compound & case & functional & remark & average length of the stretching bonds [angstrom] \\
\hline
hydroxylated (101) face of α-cristobalite SiO2 with 4.9 OH nm⁻² present as single silanols & band of the O-H stretch of OH bonded to Si (one mode per cell) at the reacting site after the step O-H* + Hf(OiPr)4 → O-Hf(OiPr)3* + iPrOH, 1.6 nm² surface cell & PBEsol & another conformer than in r2SCAN+rVV10; the product may have lower forms & 0.976 \\